| Crystal | System | Theory | Remark | ΔE_tot w.r.t. AbA BaB stacking [meV per unit cell] | vdW gap d_vdW (atomic plane to atomic plane) [Å] |
|---|---|---|---|---|---|
| bilayer of H-WSTe (S-W-Te from the bottom) on H-WSTe (Te-W-S from the bottom) with its upper layer shifted 7/12 of the cell's long diagonal from AbA AcA stacking | sites lettered from the bottom, anions in capitals, AbA BaB is at 1/3 | r2SCAN+rVV10 | not checked against measurements | 9.90 | 3.099 |